| compound | method | magnetic moment [μB/atom] |
|---|---|---|
| elpasolite Cs2NaFeCl6 | mBEEF | 0.50 |